Simulation summary

| crystal | space group | functional | E_ads(H2O, molecular) (MLIP energies and geometries) [eV] |
|---|---|---|---|
| AlVB(010) surface | No. 63 | PET-MAD | -0.60 |